First-principles data

formula & space group & functional & result \\
\hline
Y5Sb4S & Immm & r²SCAN+rVV10 & CIELAB lightness L* 67; colour parameter a* 0.00; CIELAB b* 0.00; CIE 1976 a,b chroma 0.00 \\
K2Na(NH2)3 & P42/m & HSE & theoretical bandgap 3.52 eV \\